First-principles data

Compound  Space group  Case  Functional  Remark  Result
cubic NiAl  Pm-3m, #221  C-O pair (C off-centre on a vacant Ni site and O off-centre on a vacant Ni site), CsCl type structure, 108-site supercell, 5.20 Å apart, on lattice sites 4.96 Å apart, sharing no host neighbours, C beside 1 Ni and 4 Al, O beside 4 Al and 1 Ni  r2SCAN meta-GGA  not checked against measurements; the lone C has another site of nearly the same energy; may include binding to the vacancies beside the guests  pair binding energy (positive when binding is favorable) 0.072 eV
hexagonal Ru  P63/mmc, #194  Mo-H pair (Mo on Ru's site and interstitial H), 96-site supercell, 4.51 Å apart, sharing 1 host neighbour, H beside 6 Ru  r2SCAN meta-GGA  not checked against measurements  pair binding energy (positive when binding is favorable) 0.009 eV
orthorhombic NiSi  Pnma, #62  Ge-C pair (Ge on Si's site and C off-centre on a vacant Ni site), MnP type structure, 96-site supercell  r2SCAN meta-GGA  not checked against measurements; may include binding to the vacancy beside C  binding energy of the lowest-energy configuration found (positive = attractive) 0.142 eV
one Nb atom on free-standing monolayer 1H-MoSe2 with O in place of one Se of the upper face  -  -  RPBE on r2SCAN+rVV10 geometries  the same calculation in r2SCAN+rVV10 missed its lab check; at its deepest site the atom has taken the place of one Mo, which it pushed off; a lower state that displaces an atom of the sheet isn't counted  −ΔE_ads at the most stable site, relative to the free atom 3.19 eV; ΔE_min (ref. adatom on pristine sheet) -1.49 eV
one P atom interacting with a free-standing 1H-WS2 monolayer containing one V_S on its top face  -  -  rev-vdW-DF2 on r2SCAN+rVV10 geometries  barely checked against measurements  E(host) + E(free atom) − E(host + atom) at the lowest-energy site 4.61 eV; ΔE_trap at the deepest site (relative to a pristine-sheet adatom, negative if trapped) -3.86 eV
Cu  Fm-3m  Mn-Cl pair (Mn on Cu's site and Cl on Cu's site), 108-site supercell, 2.45 Å apart, on lattice sites 2.53 Å apart, sharing 4 host neighbours  RPBE on rescaled r2SCAN geometries  the same calculation in r2SCAN missed its lab check on indium's pairs in Cu and Ag  pair binding energy (positive when binding is favorable) 0.069 eV
cubic Rh  Fm-3m, #225  C-F pair (interstitial C and F off-centre on a vacant Rh site), 108-site supercell, 4.62 Å apart, sharing no host neighbours, C beside 6 Rh, F beside 3 Rh  RPBE on rescaled r2SCAN geometries  not checked against measurements; may include binding to the vacancy beside F  pair binding energy (positive when binding is favorable) 0.036 eV
cubic Mo  Im-3m, #229  Cl-S pair (Cl on Mo's site and S on Mo's site), 108-site supercell, 2.84 Å apart, on lattice sites 2.73 Å apart, sharing no host neighbours  PBEsol on rescaled r2SCAN geometries  the same calculation in r2SCAN missed its lab check on indium's pairs in Cu and Ag  pair binding energy (positive when binding is favorable) 0.683 eV
cubic Ir  Fm-3m, #225  O-S pair (O off-centre on a vacant Ir site and S off-centre on a vacant Ir site), 108-site supercell, 3.86 Å apart, on lattice sites 3.85 Å apart, sharing no host neighbours, O beside 3 Ir, S beside 4 Ir  PBEsol on rescaled r2SCAN geometries  the same calculation in r2SCAN missed its lab check on indium's pairs in Cu and Ag; may include binding to the vacancies beside the guests  pair binding energy (positive when binding is favorable) 0.118 eV
one V atom on free-standing monolayer 1H-MoSe2 with O in place of one Se of the upper face  -  -  r2SCAN+rVV10  this method missed its lab check; a lower state that displaces an atom of the sheet isn't counted  −ΔE_ads at the most stable site, relative to the free atom 2.62 eV; energy relative to bulk V at its deepest site 2.29 eV; ΔE_min (ref. adatom on pristine sheet) -0.64 eV
one Zr atom on suspended single-layer 1H-MoSe2 with a vacancy cluster of one Mo plus three nearest-neighbour Se atoms, cut from the top face  -  -  rev-vdW-DF2 on r2SCAN+rVV10 geometries  the same calculation in r2SCAN+rVV10 missed its lab check  −ΔE_ads at the most stable site, relative to the free atom 8.24 eV; transition-state energy for penetration relative to the free atom -6.95 eV; ΔE_min (ref. adatom on pristine sheet) -5.66 eV; ΔETS for passing through the sheet (ref. adatom on pristine sheet) -4.38 eV
Co  Fm-3m  Mn-N pair (Mn on Co's site and interstitial N), 108-site supercell, 1.91 Å apart, sharing 4 host neighbours, N beside 5 Co  r2SCAN meta-GGA  not checked against measurements; r2SCAN overstates cobalt's moment; the functionals find different magnetic states  pair binding energy (positive when binding is favorable) 0.325 eV
cubic Al  Fm-3m, #225  Mn-Mn pair (Mn on Al's site), 108-site supercell, 2.86 Å apart, on lattice sites 2.82 Å apart, sharing 4 host neighbours, parallel moments  PBEsol on rescaled r2SCAN geometries  the same calculation in r2SCAN missed its lab check on indium's pairs in Cu and Ag; may not be converged with the k-mesh  pair binding energy (positive when binding is favorable) -0.007 eV
Hf/1H-MoTe2 monolayer with one upper-face Te monovacancy (one Hf atom, no substrate)  -  -  rev-vdW-DF2 on r2SCAN+rVV10 geometries  the same calculation in r2SCAN+rVV10 missed its lab check  −ΔE_ads at the most stable site, relative to the free atom 6.93 eV; transition-state energy for penetration relative to the free atom -4.46 eV; ΔE_min (ref. adatom on pristine sheet) -5.08 eV; ΔETS for passing through the sheet (ref. adatom on pristine sheet) -2.61 eV
one vanadium atom on free-standing monolayer 1H-WSe2 with a vacancy of one tungsten and three of its selenium neighbours (cut from the upper face)  -  -  r2SCAN+rVV10  this method missed its lab check  −ΔE_ads at the most stable site, relative to the free atom 5.87 eV; energy relative to bulk V at its deepest site -0.96 eV; ΔE_min (ref. adatom on pristine sheet) -4.33 eV
one Cd atom on a free-standing octahedral (1T) HfSe2 monolayer missing one Se atom from the upper face and a nearest Se atom from the lower face  -  -  HSE06+rVV10 on r2SCAN+rVV10 geometries  the same calculation in r2SCAN+rVV10 missed its lab check; the empty opening is metastable  −ΔE_ads at the most stable site, relative to the free atom 1.26 eV; transition-state energy for penetration relative to the free atom 0.03 eV; ΔE_min (ref. adatom on pristine sheet) -1.00 eV; ΔETS for passing through the sheet (ref. adatom on pristine sheet) 0.29 eV
CuAl2  I4/mcm  Mn-N pair (Mn on Cu's site and interstitial N), θ phase structure, 96-site supercell  RPBE on rescaled r2SCAN geometries  not checked against measurements; the functionals find different magnetic states; may not be converged with the k-mesh  binding energy of the lowest-energy configuration found (positive = attractive) 0.040 eV
one chlorine atom on free-standing monolayer hexagonal BN with a four-atom pore made by removing one B and its three neighbours  -  -  RPBE-D3(0) on r2SCAN+rVV10 geometries  barely checked against measurements  E(host) + E(free atom) − E(host + atom) at the lowest-energy site 1.94 eV; adsorption energy referenced to ½ Cl2, at the deepest site -0.64 eV; ΔE_trap at the deepest site (relative to a pristine-sheet adatom, negative if trapped) -1.32 eV
Sn adatom on free-standing O-doped 1H-MoSe2 monolayer (one upper-face Se replaced by O)  -  -  rev-vdW-DF2 on r2SCAN+rVV10 geometries  the same calculation in r2SCAN+rVV10 missed its lab check  −ΔE_ads at the most stable site, relative to the free atom 1.46 eV; transition-state energy for penetration relative to the free atom 2.95 eV; ΔE_min (ref. adatom on pristine sheet) -0.35 eV; ΔETS for passing through the sheet (ref. adatom on pristine sheet) 4.06 eV
single Ca atom on freestanding monolayer 1H-WSe2 with one W and its six coordinating Se atoms removed  -  -  HSE06+rVV10 on r2SCAN+rVV10 geometries  the same calculation in r2SCAN+rVV10 missed its lab check; the empty opening is metastable  −ΔE_ads at the most stable site, relative to the free atom 5.39 eV; transition-state energy for penetration relative to the free atom -5.31 eV; ΔE_min (ref. adatom on pristine sheet) -4.64 eV; ΔETS for passing through the sheet (ref. adatom on pristine sheet) -4.56 eV
one S atom interacting with a free-standing 1H-WSe2 monolayer containing one V_Se on its top face  -  -  rev-vdW-DF2 on r2SCAN+rVV10 geometries  barely checked against measurements  E(host) + E(free atom) − E(host + atom) at the lowest-energy site 6.42 eV; ΔE_trap at the deepest site (relative to a pristine-sheet adatom, negative if trapped) -4.63 eV
Re adatom on free-standing O-doped 1H-WSe2 monolayer (one upper-face Se replaced by O)  -  -  HSE06+rVV10 on r2SCAN+rVV10 geometries  the same calculation in r2SCAN+rVV10 missed its lab check; a lower state that displaces an atom of the sheet isn't counted  −ΔE_ads at the most stable site, relative to the free atom 2.38 eV; ΔE_min (ref. adatom on pristine sheet) -1.83 eV
cubic RuAl  Pm-3m, #221  N-N pair (interstitial N), CsCl type structure, 108-site supercell, 2.43 Å apart, sharing 1 host neighbour, each N beside 2 Al and 2 Ru  PBEsol on rescaled r2SCAN geometries  not checked against measurements  pair binding energy (positive when binding is favorable) -0.680 eV
Ga single atom + 2 V_Se (adjacent, both top layer) in free-standing 1H-WSe2 monolayer  -  -  HSE06+rVV10 on r2SCAN+rVV10 geometries  the same calculation in r2SCAN+rVV10 missed its lab check  −ΔE_ads at the most stable site, relative to the free atom 2.70 eV; transition-state energy for penetration relative to the free atom 1.01 eV; ΔE_min (ref. adatom on pristine sheet) -1.77 eV; ΔETS for passing through the sheet (ref. adatom on pristine sheet) 1.94 eV
Mg adatom on a free-standing 1H-WSe2 monolayer with two neighbouring V_Se2 column vacancies, top and bottom Se missing in each  -  -  HSE06+rVV10 on r2SCAN+rVV10 geometries  the same calculation in r2SCAN+rVV10 missed its lab check  −ΔE_ads at the most stable site, relative to the free atom 2.33 eV; transition-state energy for penetration relative to the free atom -0.34 eV; ΔE_min (ref. adatom on pristine sheet) -2.02 eV; ΔETS for passing through the sheet (ref. adatom on pristine sheet) -0.04 eV
single N atom on freestanding graphene with one O-substituted nanopore (six-carbon ring removed, all 6 rim C atoms replaced)  -  -  r2SCAN+rVV10  barely checked against measurements  E(host) + E(free atom) − E(host + atom) at the lowest-energy site 3.00 eV
Sc adatom on a free-standing 1H-WSe2 monolayer with two neighbouring V_Se2 column vacancies, top and bottom Se missing in each  -  -  rev-vdW-DF2 on r2SCAN+rVV10 geometries  the same calculation in r2SCAN+rVV10 missed its lab check  −ΔE_ads at the most stable site, relative to the free atom 4.98 eV; transition-state energy for penetration relative to the free atom -3.75 eV; ΔE_min (ref. adatom on pristine sheet) -3.49 eV; ΔETS for passing through the sheet (ref. adatom on pristine sheet) -2.26 eV
single Zn atom on S-deficient freestanding monolayer 1T-TiS2, one S atom removed from the top surface  -  -  HSE06+rVV10 on r2SCAN+rVV10 geometries  the same calculation in r2SCAN+rVV10 missed its lab check  −ΔE_ads at the most stable site, relative to the free atom 1.07 eV; transition-state energy for penetration relative to the free atom 0.55 eV; ΔE_min (ref. adatom on pristine sheet) -0.37 eV; ΔETS for passing through the sheet (ref. adatom on pristine sheet) 1.25 eV
one Zn atom on free-standing monolayer 1H-MoSe2 with O in place of one Se of the upper face  -  -  rev-vdW-DF2 on r2SCAN+rVV10 geometries  the same calculation in r2SCAN+rVV10 missed its lab check  −ΔE_ads at the most stable site, relative to the free atom 0.31 eV; transition-state energy for penetration relative to the free atom 3.61 eV; ΔE_min (ref. adatom on pristine sheet) -0.16 eV; ΔETS for passing through the sheet (ref. adatom on pristine sheet) 3.76 eV
one Pb atom on free-standing monolayer 1H-MoS2 with Nb in place of one Mo  -  -  HSE06+rVV10 on r2SCAN+rVV10 geometries  the same calculation in r2SCAN+rVV10 missed its lab check  −ΔE_ads at the most stable site, relative to the free atom 2.82 eV; transition-state energy for penetration relative to the free atom 4.23 eV; ΔE_min (ref. adatom on pristine sheet) -1.72 eV; ΔETS for passing through the sheet (ref. adatom on pristine sheet) 5.34 eV
single H atom on freestanding graphene with one O-substituted nanopore (six-carbon ring removed, all 6 rim C atoms replaced)  -  -  RPBE-D3(0) on r2SCAN+rVV10 geometries  barely checked against measurements  E(host) + E(free atom) − E(host + atom) at the lowest-energy site 1.46 eV; adsorption energy referenced to ½ H2, at the deepest site 0.82 eV; ΔE_trap at the deepest site (relative to a pristine-sheet adatom, negative if trapped) -0.63 eV